{"formula": "Zr3IrGa5", "sg": "P31m", "case": "Sn substituting for Ga (12-fold site), 1 in 15", "xc": "r2SCAN+SOC", "remark": "doubtful: it includes the strain energy of another functional's geometry", "substitutional energy [eV]": 1.05}
{"formula": "CrCuAl2", "sg": "P4/mmm", "xc": "r²SCAN", "density of states within about 0.4 eV of the Fermi energy [states/eV per atom]": 0.461, "spin polarization near the Fermi level [%]": 15.62, "max. atomic spin moment ms [Bohr magnetons]": 2.686}
{"formula": "Ti6VRh5", "sg": "C2/m", "case": "Au_Rh (next to 4 Rh, 8 Ti and 2 V), 1 in 15", "xc": "HSE", "density of states within about 0.4 eV of the Fermi energy [states/eV per atom]": 0.571}
{"formula": "SrAuCuGe2", "sg": "I-4m2", "case": "(100) surface, 6.5 Å film", "xc": "DFT-LDA", "E_vac − EF [eV]": 3.81}